{"compound": "trigonal ordered CuS0.5Se0.5", "space_group": "P3m1", "method": "PET-MAD-S 1.6 (machine-learned potential)", "V/N [Å3/atom]": 18.6}
{"compound": "orthorhombic WMo2Si6", "space_group": "C222", "system": "+2% uniaxial strain along [100], other dimensions held", "method": "PBEsol", "lowest zone-center optical phonon frequency (negative if imaginary) [cm⁻¹]": 167.9}
{"compound": "rhombohedral NiMn2SnO6", "space_group": "R3", "method": "AM05", "remark": "not the ground state", "magnetization M [μ_B/atom]": 0.94}
{"compound": "cubic AlN", "space_group": "F-43m", "system": "+1.6% biaxial strain in the (001) plane", "method": "PBEsol", "total energy per atom referenced to zero strain [meV atom⁻¹]": 4.235, "mean in-plane stress σ_∥ (positive = tensile) [GPa]": 4.019}
{"compound": "rhombohedral LiBiO3", "space_group": "R-3", "system": "on the lattice of LiNbO3", "method": "PBE", "lowest zone-center optical phonon frequency (negative if imaginary) [cm⁻¹]": 92.22, "mean clamped-ion dielectric constant": 5.097, "direction-averaged n(0)": 2.258}
{"compound": "tetragonal Cu2GaInSe4", "space_group": "I-4", "system": "-1.2% biaxial strain in the (001) plane", "method": "PBEsol", "out-of-plane strain normal to (001) [%]": 1.518}
{"compound": "LaScB2S6", "space_group": "R-3", "system": "on the lattice of LuScB2S6", "method": "PBEsol", "calculated energy band gap [eV]": 1.86}
{"compound": "Hf2ZrS2Se4", "system": "sheet, +2.25% uniaxial strain in its plane, at right angles to a shortest lattice vector, other dimensions held", "method": "r2SCAN+rVV10", "calculated min. direct gap [eV]": 1.685}
{"compound": "orthorhombic Fe4O5", "space_group": "Cmcm", "method": "r²SCAN", "remark": "doubtful", "ΔH_f [eV atom⁻¹]": -1.46}
{"compound": "monoclinic AuGaCl4", "space_group": "C2/m", "method": "MACE-MPA-0+D3(BJ) (machine-learned potential)", "V/N [Å3/atom]": 25.2}
{"compound": "monoclinic ordered Hf0.25Ti0.75O2", "space_group": "C2/m", "system": "+1.5% uniaxial strain along [001]", "method": "GFN1-xTB (tight binding)", "directionally averaged hole effective mass (harmonic mean) [m_0]": 0.818, "total energy per atom referenced to zero strain [meV atom⁻¹]": 0.855, "stress along the uniaxial loading direction (positive for tension) [GPa]": 1.939}
{"compound": "monoclinic ordered Si0.125Ge0.875", "space_group": "Cm", "system": "-1% biaxial strain in the (010) plane", "method": "r²SCAN", "longest Ge–neighbour distance in the first coordination sphere [Å]": 2.450, "out-of-plane strain normal to (010) [%]": 0.423}
{"compound": "tetragonal GaBP2", "space_group": "P-4m2", "system": "-2% biaxial strain in the (001) plane", "method": "PET-MAD-S 1.6 (machine-learned potential)", "total energy per atom referenced to zero strain [meV atom⁻¹]": 9.143, "mean in-plane stress σ_∥ (positive = tensile) [GPa]": -4.829}
{"compound": "trigonal In3NPAs", "space_group": "P3m1", "system": "+4.5% biaxial strain in the (0001) plane, other dimensions held", "method": "PBE", "⟨d_NN⟩ [Å]": 2.461, "minimum first-shell distance around In [Å]": 2.204, "longest In–neighbour distance in the first coordination sphere [Å]": 2.730}
{"compound": "rhombohedral NaAgNb2O6", "space_group": "R3", "system": "at 2 GPa", "method": "PBEsol", "remark": "doubtful", "directionally averaged hole effective mass (harmonic mean) [m_0]": 2.072}
{"compound": "hexagonal NbWIr6", "space_group": "P-6m2", "system": "-2% uniaxial strain along [0001]", "method": "PBEsol", "avg. transverse strain ε_T [%]": 0.519}